## Cu2GaAlS4 in I-4, +3% uniaxial strain along [110]
PBEsol results
conduction-band effective mass: 0.18 m₀

## C₁₀H₁₀F₆BrN₂P in #12
LDA results
conduction-band effective mass: 3.32 m₀